DFT results

Crystal & Space group & System & Functional & Remark & Result & experimental value \\
\hline
Al3PAs2 & Cmc21 & - & HSE06@PBE & - & calculated electronic band gap 2.46 eV & - \\
Fe-Co-Ni compound Fe$_{3}$Co$_{2}$Ni$_{7}$ & Pmmm & - & DFT-PBE & - & density of states within about 0.4 eV of the Fermi energy 0.815 states/eV per atom; near-E$_{F}$ spin polarization -55.48 %; largest atomic spin magnetic moment 2.800 Bohr magnetons & - \\
Pd-Au-Sn compound PdAuSn$_{8}$ & C222 & - & DFT-r2SCAN & - & volume 24.8 Å³ per atom & - \\
SrHfMo$_{2}$P$_{6}$ (strontium hafnium molybdenum phosphide) & Pma2 & under biaxial strain of +1.5% in the (001) plane & DFT-PBEsol & - & lattice constant a 5.819 Å; unit cell dimension b 5.175 Å; length of lattice vector c 11.72 Å; ρ$_{calc}$ 6.059 g cm⁻³; average nearest-neighbor distance 2.496 Å; shortest Sr–neighbor distance in the first coordination shell 2.983 Å & - \\
CuAlTe$_{2}$ (copper aluminum telluride) & P3m1 & at p = 4 GPa & r²SCAN+D3(BJ) & - & volume 25.4 Å³ per atom & - \\
Sr$_{2}$ZrRuO$_{6}$ (strontium zirconium ruthenium oxide) & P4/mmm & - & MACE-MPA-0 (machine-learned potential) & not the ground state & volume 13.8 Å³ per atom & - \\
Cs$_{2}$HgF$_{4}$ (cesium mercury fluoride) & I4/mmm & - & DFT-PBE & - & calculated electronic band gap 2.06 eV & - \\
Zr-Ni-Zn compound ZrNi$_{4}$Zn & F$\bar{4}$3m & under uniaxial strain of -0.8% in the [001] direction & DFT-PBEsol & - & density of states within about 0.2 eV of the Fermi energy 0.615 states/eV per atom; strain energy per atom 0.493 meV/atom; uniaxial stress (tension positive) -1.317 GPa & - \\
Zr$_{4}$Co$_{7}$Ge$_{6}$ (zirconium cobalt germanide) & Im$\bar{3}$m & under uniaxial strain of -1.5% in the [001] direction & DFT-PBE & - & volume 14.3 Å³ per atom & - \\
SrPbTi$_{2}$O$_{6}$ (strontium lead titanium oxide) & P4/mmm & keeping the SrCaTi$_{2}$O$_{6}$ lattice & DFT-PBEsol & - & C$_{33}$ 383.4 GPa; C$_{44}$ 112.3 GPa; Poisson's ratio ν$_{H}$ in the Hill approximation 0.268; polycrystalline P-wave velocity 7.290 km s⁻¹; polycrystalline shear wave velocity 4.103 km s⁻¹; θ$_{D}$ from elastic constants 601.1 K & - \\
ZnMgPF & P$\bar{6}$m2 & - & PBE+D3 & - & heat of formation -1.36 eV per atom & - \\
rutile SnO$_{2}$ & - & under biaxial strain of -1% in the (001) plane & PBE+D3 & - & strain energy per atom 2.109 meV/atom; mean in-plane stress (negative in compression) -2.695 GPa & - \\
c-ZrO$_{2}$ & - & - & revPBE & doubtful: it includes the strain energy of another functional's geometry & heat of formation -3.16 eV per atom & ZrO2 (phase not stated): formation enthalpy = -1100.8 kJ/mol, or -3.803 eV/atom (298 K) \\
GaInC$_{3}$N$_{6}$ & R3c & - & DFT (LDA) & doubtful: it includes the strain energy of another functional's geometry & heat of formation -0.18 eV per atom & - \\
CdZnCl$_{4}$ (cadmium zinc chloride) & - & two-dimensional crystal, strained +3% along both in-plane axes & DFT-PBE & - & conduction band minimum below the vacuum level 4.16 eV & - \\
Fe-Co-Pt-Ni compound Fe$_{4}$CoPtNi$_{2}$ & P4/mmm & - & DFT-PBE & - & density of states within about 0.2 eV of the Fermi energy 1.099 states/eV per atom; near-E$_{F}$ spin polarization -75.07 %; largest atomic spin magnetic moment 2.792 Bohr magnetons & - \\